hexagonal Ti₅Si₃ (pentatitanium trisilicide) (#193), He interstitial migration, He at the maximum of the energy profile for [001] diffusion, neighboring 6 Ti by r2SCAN => energy ħω of the lower of the two He modes transverse to the diffusion path (frozen lattice) 18 meV, energy ħω of the higher of the two He modes transverse to the diffusion path (frozen lattice) 29 meV
HfN (Fm-3m), He migration by the interstitial mechanism, at the highest saddle for diffusion in three dimensions, He next to 2 Hf and 2 N by r2SCAN => energy ħω of the lower of the two He modes transverse to the diffusion path (frozen lattice) 119 meV, energy ħω of the higher of the two He modes transverse to the diffusion path (frozen lattice) 130 meV